Within r2SCAN, tetragonal Ta₂WCu (space group P4/mmm) is found to have an enthalpy of formation of 0.04 eV/atom.
Within r2SCAN, Ni3In2Sn (space group P6/mmm) is found to have an enthalpy of formation of -0.22 eV/atom.
Within r2SCAN+rVV10, Pr2Bi (space group I4/mmm) is found to have an enthalpy of formation of -0.87 eV/atom.
Within r2SCAN, monoclinic Sc₂Pd₃Au₂ (space group C2/m) is found to have an enthalpy of formation of -0.85 eV/atom.
monoclinic Sc(SO₄)(OH) (space group C2/c) was studied in r2SCAN, where its enthalpy of formation equals -2.20 eV/atom.
Within r2SCAN, Y4Mg3Ru (space group P4/mmm) is found to have an enthalpy of formation of -0.18 eV/atom.
Within r2SCAN+rVV10, triclinic Rb₂TiSe₂S (space group P1̄) is found to have an enthalpy of formation of -1.50 eV/atom.
tetragonal HfZrAu (space group P4/mmm) was studied in r2SCAN, where its enthalpy of formation equals -0.46 eV/atom.